DFT results

Cu diffusion along the (21-31) twin boundary in hcp Ru | RPBE (remark: the same calculation in r2SCAN missed its lab check) | energy of Cu in the substitutional position above its ground-state configuration there: 0.00 eV | ΔE(Cu_Ru–V_Ru) vs. the lowest-energy Cu configuration there: 1.21 eV | excess energy of interstitial or interstitialcy Cu over the most favorable Cu state there: 1.15 eV
clean TiN(100) versus amorphous SiO2 with a surface OH density of 4.1 per nm², initial uptake of (1-ethyl-1,4-cyclohexadiene)(ethylbenzene)ruthenium after the inhibitor pyridine (100 Pa; a layer with a one-molecule gap in each cell wherever it stays), precursor pressure at the surface 10 Pa | transition-state theory on r2SCAN+rVV10 (no better than guessing on published processes) (remark: this method missed its lab check on sticking probabilities; first steps on ideal surfaces, not a film's selectivity; one patch of a glass that a learned potential made; the limits are for a further step that takes 1 s or no time; the reference surface relaxed to a lower form; the slab has a lower form; this approach missed its lab check on selectivity; uptake on SiO2 is rough; uptake on TiN(100) may be too low) | lower bound on log10 of the TiN(100):SiO2 uptake-rate ratio at 150 °C: -51.2 | lower bound on log10 of the TiN(100):SiO2 uptake-rate ratio at 250 °C: -42.2 | lower bound on log10 of the TiN(100):SiO2 uptake-rate ratio at 350 °C: -35.6 | upper-bound log10 uptake-rate ratio TiN(100)/SiO2 at 150 °C: -46.9 | upper-bound log10 uptake-rate ratio TiN(100)/SiO2 at 250 °C: -35.0 | upper-bound log10 uptake-rate ratio TiN(100)/SiO2 at 350 °C: -28.0
scission of chemisorbed SiClCH3 into adsorbed SiCH3 and adsorbed Cl on CsCl-type RuSi(110) with Ru/Si termination | rev-vdW-DF2 (remark: this method missed its lab check; the top lies below the separated reactants or products) | transition-state energy relative to the adsorbed reactant: 0.46 eV
a-In–Ga–Zn–O with cation ratio In:Ga:Zn = 2:1:1, O atom (bonded to 3 In and 1 Zn; 3.87 Å from the defect) at an O vacancy (charge 0; the missing O was bonded to 2 In, 1 Ga and 1 Zn; nearest metals Zn at 1.4 Å, In at 2.3 Å, In at 2.4 Å, Ga at 2.4 Å and Zn at 3.5 Å) | r2SCAN (remark: not checked against measurements; a learned potential made the glass; it may ionize in a larger cell; with the core hole its sign may differ) | initial-state contribution to the O 1s binding energy shift from the average over O atoms in the defect-free film: 0.19 eV | O 1s binding energy shift in the initial-state approximation, relative to the same atom without the defect: -0.31 eV
Ti(CH3CH(CH3)O)(NH) adsorbed on a (100)-oriented TiN substrate with a mixed N/Ti terminating layer | rev-vdW-DF2 | Bader net charge Q_ads: -0.34 e | work function change upon adsorption at one adsorbate per 1.07 nm²: -0.03 eV | highest harmonic vibrational frequency of the adsorbate: 3434 cm-1
tetragonal (P42/nmc) ZrO2 with Mg on 3.12% of the cation sites and compensating vacancies on 1.56% of the O sites, clamped to the polar phase's (111) plane at -2% biaxial strain, in its own lowest orientation, one quasi-random Zr31MgO63 cell | r2SCAN+rVV10 | mean BEC of Mg: 2.33 e | mean BEC of Zr: 5.40 e | mean BEC of O: -2.69 e
antipolar orthorhombic (Pbca) HfO2 with Al on 6.25% of the cation sites and compensating vacancies on 1.56% of the O sites, clamped to the polar phase's (001) plane at +1% biaxial strain, in its own lowest orientation, one quasi-random Hf30Al2O63 cell | r2SCAN (remark: not checked against measurements) | minimum pseudocubic lattice parameter: 4.951 Å | second-longest pseudocubic lattice parameter: 5.060 Å | largest pseudocubic lattice parameter: 5.296 Å
aqueous complexation reaction [Ru(H2O)6]³⁺ + F⁻ = [RuF(H2O)5]²⁺ + H2O | LC-ωPBE-D3(BJ)/SMD//B3LYP-D4 with no outer waters (remark: the same calculation in ωB97M-V/SMD missed its lab check; the method's mean absolute error on like measurements is 8.8 log units) | log stability constant (log₁₀ K) at 25 °C: 20.8
Cl on O's site in amorphous In-Ga-Zn oxide (In:Ga:Zn = 2:3:1), at an O site originally bonded to Ga at 1.87 Å, Ga at 2.04 Å, In at 2.26 Å, In at 2.41 Å, Fermi level at the conduction band minimum, against ½Cl2 and ½O2 | r2SCAN (remark: a learned potential made the glass; not checked against measurements; one site in one model; may include the glass's own relaxation; in a larger cell the conduction band may take its electrons) | E^f (q = -1): 3.83 eV
gaseous CH2(SiH3)2, name: 1,3-disilapropane | binary-encounter-Bethe (BEB) theory on Hartree-Fock orbitals with an ωB97M-V threshold (remark: not checked against measurements) | Maxwellian electron-impact ionization rate coefficient at Te = 2 eV: 1.8e-16 m³/s | Maxwellian electron-impact ionization rate coefficient at Te = 3 eV: 1.9e-15 m³/s | Maxwellian electron-impact ionization rate coefficient at Te = 5 eV: 1.4e-14 m³/s | Maxwellian electron-impact ionization rate coefficient at Te = 10 eV: 7.9e-14 m³/s
gas-phase reaction IrO(OH)⁻ → Ir(OH)⁻ + O | ωB97M-V//ωB97X-D3(BJ) (remark: not checked against measurements; a ground state's spin is unsure) | dissociation energy at 0 K: 6.35 eV
amorphous Zr2Al2O7, reaction Al-O + H2O → Al-OH + H-O of one molecule with one Al-O bond, at one 1.81 Å bond picked as typical, with the attacked Al bonded to 5 O, and the leaving O to 1 Al and 2 Zr at angles of 112° and 133° to the bond | r2SCAN+rVV10 (remark: this method missed its lab check on reaction energies; a learned potential made the glass; other bonds change too; the search is unsure in glasses with a metal; the attacked bond doesn't fully break) | Gibbs energy of reaction ΔrG (25 °C, all partial pressures 1 bar): 1.27 eV | Gibbs energy of reaction ΔrG (400 °C, all partial pressures 1 bar): 1.95 eV | Gibbs energy of reaction ΔrG (900 °C, all partial pressures 1 bar): 2.83 eV